the gas-phase ligand exchange Ru(Me-amd)2(CO)2 + SiH(CH3)3 → RuH(Me-amd)(CO)2 + Si(CH3)3(N(C(CH3)(NCH3))(CH3)) (Me-amd: N,N'-dimethylacetamidinate) was studied in ωB97X-D3(BJ) (ωB97X-V for some structures), where its entropy change of the reaction at 298 K and 1 bar equals 19.1 J/(mol K) and its zero-point energy correction to the reaction enthalpy equals 1.2 kJ/mol.
Within ωB97X-D3(BJ), the gas-phase silylation Mo(CH2CHCH2)Cp(CO)2 + SiH2Cl2 → Mo(SiHCl2)Cp(CO)2 + CH3CHCH2 (remark: an atom bridges the metal and another atom in the product) is found to have an entropy change of the reaction at 298 K and 1 bar of 26.0 J/(mol K) and a zero-point energy correction to the reaction enthalpy of -3.0 kJ/mol.
the gas-phase oxidative addition Ru(CH3)Cp(CO) + H2O → RuH(CH3)Cp(OH)(CO) was studied in ωB97X-D3(BJ) (remark: the path may end in a higher isomer of the product), where its entropy change of the reaction at 298 K and 1 bar equals -160.1 J/(mol K) and its zero-point energy correction to the reaction enthalpy equals 8.9 kJ/mol.
Within ωB97X-D3(BJ), the gas-phase protolysis NbCp(CO)4 + N2H4 → Nb(NH2NH)(CO)4 + CpH is found to have an entropy change of the reaction at 298 K and 1 bar of 19.4 J/(mol K) and a zero-point energy correction to the reaction enthalpy of -5.2 kJ/mol.